DFT results

- bare (100) face of TiN, surface Ti atom (bonded to 5 N, and to O of the adsorbate; 0.1 Å below the adsorbate-free surface's top heavy atom; one of 2 alike) beside reacted hexafluoroacetylacetone (enol) (split into C5H2F5O2 (on Ti) and F (on Ti)), θ = 0.86 nm⁻²: PBEsol ΔSCF on r²SCAN+rVV10 geometries (remark: its lab check passed, but had no case like this; other products may be lower) Ti 2p3/2 binding energy shift relative to the substrate peak 0.14 eV